First-principles data

crystal & space group & theory & volume [Å³/atom] \\
\hline
tetragonal Mg$_7$InSn$_2$ & No. 139 & PBEsol & 24.2 \\
rhombohedral BeCd$_3$S$_2$Te$_2$ & No. 160 & HSE06 & 27.0 \\
tetragonal ZrTi$_2$Fe$_3$ & No. 123 & EAM (force field) & 14.6 \\
monoclinic Ca$_2$Y$_4$HfTiP$_8$ & No. 12 & PBEsol & 20.6 \\